## Li2GeSe3 (Cmc21)
r²SCAN results
formation energy per atom: -0.89 eV/atom

## FePtGa2 (P21)
r²SCAN results
formation energy per atom: -0.34 eV/atom

## KCuHfSe3 (P21/m)
HSE results
formation energy per atom: -1.29 eV/atom

## AlNbN2 (P63/mmc)
r²SCAN results
formation energy per atom: -1.40 eV/atom

## KHf2TiN4 (R3m)
r²SCAN results
formation energy per atom: -1.58 eV/atom

## As2S3 (arsenic(III) sulfide) (I213)
r²SCAN+rVV10 results
formation energy per atom: -0.05 eV/atom
experimental value: As2S3 (amorphous): formation enthalpy -66.9 kJ/mol (298.15 K)

## Ba3Mo2O8 (C2)
r²SCAN+U results
formation energy per atom: -2.65 eV/atom

## MoRhB4 (Pmma)
r²SCAN results
formation energy per atom: -0.29 eV/atom

## Li3SrSiO3N (P-1)
r²SCAN results
formation energy per atom: -2.21 eV/atom

## WRu2Ir (Pmm2)
r²SCAN results
formation energy per atom: -0.17 eV/atom

## TiMnFeCo (F-43m)
r²SCAN results
formation energy per atom: -0.17 eV/atom

## CaRhGe3 (Pm-3n)
r²SCAN results
formation energy per atom: -0.57 eV/atom